DFT results

| Compound | Symmetry | Functional | Electronic DOS at the Fermi energy [per eV per atom] |
|---|---|---|---|
| HfIrAuZn | I-4m2, tetragonal | r²SCAN | 0.14 |
| CaZrZn2 | P4/mmm, tetragonal | r²SCAN | 0.41 |
| ZrPd3Zn2 | P-3m1, trigonal | r²SCAN | 0.50 |
| ScNbB3 | Cmcm | r²SCAN | 0.29 |
| La2Pd4In5 | Fmmm | r²SCAN | 0.38 |
| Y2Rh5ZnGe2 | P4/mbm, tetragonal | r²SCAN | 0.18 |
| alpha-MoSi2 | - | r²SCAN | 0.068 |
| MgZr2Al | P4/mmm | r²SCAN | 0.89 |
| Pt7Sb | Fm-3m | r²SCAN | 1.17 |
| Cu5Zn6 | Immm, orthorhombic | r²SCAN | 0.29 |
| MgNi3Si2 | P6_3/mmc, hexagonal | r²SCAN | 0.40 |
| Mg6Pt2Au | Immm, orthorhombic | r²SCAN | 0.30 |
| MgTi2Co2 | P4/mbm, tetragonal | r²SCAN | 0.60 |
| BaSn3Ge | Cm | r²SCAN | 0.36 |
| Sc2Ni3Ga | P6_3/mmc, hexagonal | r²SCAN | 0.63 |
| Ce2Pd2Cd | P4/mbm | r²SCAN | 0.86 |